## SnTe (Pm-3m)
MS2 results
mean density of states in a window of roughly ±0.2 eV centred on E$_{F}$: 0.708 states/eV per atom
mean Fermi velocity ⟨v$_{F}$⟩: 7.642 10⁵ m/s

## D022 Pt$_{3}$V, +2.4% biaxial strain in the (001) plane, other dimensions held
r2SCAN results
mean density of states in a window of roughly ±0.2 eV centred on E$_{F}$: 0.837 states/eV per atom
mean Fermi velocity ⟨v$_{F}$⟩: 3.621 10⁵ m/s
spin polarization near E$_{F}$: 49.77 %
maximum site-projected spin moment: 1.449 μB
strain energy: 27.90 meV atom⁻¹
average in-plane stress (tensile positive): 11.80 GPa
observed: unstrained Pt3V (phase not stated): ordered moment 1 μB (for V, 1.7 K, atomically ordered)

## silver lead tin oxide (Ag$_{2}$PbSnO$_{4}$) (P-6m2), on the lattice of Na2PbSnO4
LDA results
mean density of states in a window of roughly ±0.2 eV centred on E$_{F}$: 0.127 states/eV per atom

## Rh3Zn2Bi (P-3m1)
r2SCAN-L results
mean density of states in a window of roughly ±0.2 eV centred on E$_{F}$: 0.508 states/eV per atom

## LaSc2ZnN (P4/mmm)
r2SCAN results
mean density of states in a window of roughly ±0.2 eV centred on E$_{F}$: 0.761 states/eV per atom
VRH shear modulus G: 51.42 GPa
Young's modulus (Voigt–Reuss–Hill average): 129.0 GPa
elastic stiffness c11: 158.9 GPa
elastic stiffness c12: 76.35 GPa
elastic stiffness c13: 32.93 GPa

## titanium cobalt silicide (TiCoSi) (P-62m), +1.5% shear strain between [11-20] and [0001]
MS-B86bl results
mean density of states in a window of roughly ±0.2 eV centred on E$_{F}$: 0.650 states/eV per atom

## magnesium scandium platinum germanide (MgScPt$_{4}$Ge$_{2}$) (Amm2)
LDA results
mean density of states in a window of roughly ±0.2 eV centred on E$_{F}$: 0.329 states/eV per atom

## La-Cd-Sn compound La$_{3}$Cd$_{2}$Sn$_{2}$ (Immm)
MS-PBEl results
mean density of states in a window of roughly ±0.2 eV centred on E$_{F}$: 0.848 states/eV per atom

## PbTi2HfO6 (Fm-3m), at 8 GPa
LDA results
remark: doubtful
mean density of states in a window of roughly ±0.2 eV centred on E$_{F}$: 0.540 states/eV per atom
maximum site-projected spin moment: 0.000 μB

## Au-In compound AuIn$_{2}$ (I4/mcm)
HSE12s results
mean density of states in a window of roughly ±0.2 eV centred on E$_{F}$: 0.304 states/eV per atom

## Mo5Pd (P4/mmm), on the lattice of Ta5Pd
PBEsol results
mean density of states in a window of roughly ±0.2 eV centred on E$_{F}$: 1.202 states/eV per atom

## Pd-Ni-Cu-Sn compound PdNiCuSn (Pmmm), +3.6% shear strain between [001] and [010]
r2SCAN-L results
mean density of states in a window of roughly ±0.2 eV centred on E$_{F}$: 0.448 states/eV per atom
mean Fermi velocity ⟨v$_{F}$⟩: 5.761 10⁵ m/s
strain energy: 3.071 meV atom⁻¹
σ$_{shear}$: 1.948 GPa

## rhombohedral perovskite LaNiO$_{3}$, -1.2% uniaxial strain along [1-100]
LDA results
remark: doubtful: the average over energy may be far from the value at the Fermi level itself, and can even change the other way
mean density of states in a window of roughly ±0.2 eV centred on E$_{F}$: 0.412 states/eV per atom

## Ag-Cu-Al compound Ag$_{2}$CuAl$_{4}$ (R3m), -1% biaxial strain in the (0001) plane
PBEsol results
remark: doubtful
mean density of states in a window of roughly ±0.2 eV centred on E$_{F}$: 0.284 states/eV per atom

## Mn-Fe-Co-Ni compound MnFe$_{4}$Co$_{4}$Ni (P4mm), +3% uniaxial strain along [110], other dimensions held
PBEsol results
mean density of states in a window of roughly ±0.2 eV centred on E$_{F}$: 1.269 states/eV per atom
spin polarization near E$_{F}$: -14.30 %
maximum site-projected spin moment: 2.435 μB
strain energy: 6.730 meV atom⁻¹
tension-positive uniaxial stress: 6.729 GPa

## MoRh3Al2 (P4/mmm), +1.5% uniaxial strain along [001], other dimensions held
r2SCAN results
remark: doubtful: the average over energy may be far from the value at the Fermi level itself, and can even change the other way
mean density of states in a window of roughly ±0.2 eV centred on E$_{F}$: 0.386 states/eV per atom

## silver copper lead selenide (AgCu$_{2}$PbSe$_{4}$) (I-42m)
r2SCAN results
mean density of states in a window of roughly ±0.2 eV centred on E$_{F}$: 0.527 states/eV per atom

## CsRbIrCl4Br2 (I-4m2)
PBEsol+SOC results
remark: doubtful
mean density of states in a window of roughly ±0.2 eV centred on E$_{F}$: 0.497 states/eV per atom
maximum site-projected spin moment: 0.121 μB
largest single-atom μ$_{orb}$ (magnitude): 0.207 μB

## Si2BGe (C2/m), on the lattice of Si2CGe
r2SCAN results
remark: doubtful: a label or description may not fit the structure that was computed
mean density of states in a window of roughly ±0.2 eV centred on E$_{F}$: 0.397 states/eV per atom

## H$_{3}$OV (Aem2)
LDA results
mean density of states in a window of roughly ±0.2 eV centred on E$_{F}$: 0.242 states/eV per atom
spin polarization near E$_{F}$: 95.30 %
maximum site-projected spin moment: 1.770 μB

## TiTa2W6 (P-31m)
mBEEF results
mean density of states in a window of roughly ±0.2 eV centred on E$_{F}$: 0.652 states/eV per atom

## AsBa$_{2}$Pd$_{6}$Si (R-3m)
PBEsol results
mean density of states in a window of roughly ±0.2 eV centred on E$_{F}$: 0.404 states/eV per atom
VRH shear modulus G: 27.36 GPa
Young's modulus (Voigt–Reuss–Hill average): 75.24 GPa
elastic stiffness c11: 152.3 GPa
elastic stiffness c12: 77.79 GPa
elastic stiffness c13: 76.61 GPa

## Al$_{2}$Co$_{4}$GeSi$_{3}$ (Cm), at 10 GPa
optPBE-vdW results
mean density of states in a window of roughly ±0.2 eV centred on E$_{F}$: 0.293 states/eV per atom

## Ti-Ga compound TiGa$_{7}$ (Fm-3m), -1% biaxial strain in the (001) plane
r2SCAN results
mean density of states in a window of roughly ±0.2 eV centred on E$_{F}$: 0.496 states/eV per atom
strain energy: 1.144 meV atom⁻¹
average in-plane stress (tensile positive): -0.997 GPa

## Pd-Au-Sn compound PdAu$_{2}$Sn$_{4}$ (R-3m)
optPBE-vdW results
mean density of states in a window of roughly ±0.2 eV centred on E$_{F}$: 0.426 states/eV per atom

## rubidium tantalum hydride (RbTaH$_{6}$) (Pmmm), at 2.5 GPa
rVV10 results
mean density of states in a window of roughly ±0.2 eV centred on E$_{F}$: 0.264 states/eV per atom

## S$_{2}$TaTe$_{2}$Zr (P3m1)
SOGGA results
mean density of states in a window of roughly ±0.2 eV centred on E$_{F}$: 0.591 states/eV per atom

## niobium zirconium bismuth phosphide (Nb$_{3}$ZrBi$_{2}$P$_{2}$) (P3m1)
OFR2 results
mean density of states in a window of roughly ±0.2 eV centred on E$_{F}$: 0.567 states/eV per atom

## V3AlN (Cmcm)
r2SCAN results
mean density of states in a window of roughly ±0.2 eV centred on E$_{F}$: 0.819 states/eV per atom

## AlB$_{2}$NSb$_{2}$ (P3m1)
r2SCAN+SOC results
mean density of states in a window of roughly ±0.2 eV centred on E$_{F}$: 0.050 states/eV per atom

## Eu$_{2}$FH$_{3}$ (P-3m1)
r2SCAN results
mean density of states in a window of roughly ±0.2 eV centred on E$_{F}$: 0.072 states/eV per atom
spin polarization near E$_{F}$: 100 %
maximum site-projected spin moment: 6.559 μB

## Hf$_{2}$S$_{4}$SnTe$_{2}$ (P3m1), -1.6% biaxial strain in the (0001) plane
r2SCAN+D3(BJ) results
mean density of states in a window of roughly ±0.2 eV centred on E$_{F}$: 0.227 states/eV per atom
strain energy: 6.111 meV atom⁻¹
average in-plane stress (tensile positive): -2.400 GPa